{"formula": "BH3* → BH2* + H* on Mo(110) precovered with 5.3 Cl/nm²", "case": "surface cell area 1.12 nm²", "xc": "harmonic transition-state theory on optB88-vdW//rev-vdW-DF2", "remark": "the same calculation in rev-vdW-DF2 missed its lab check on clean surfaces' barriers; the layer rearranges into a higher form than its reference, and a lower one may exist", "base-10 logarithm of the per-site reverse rate constant in s⁻¹ at 300 °C and unit coverages": 8.5}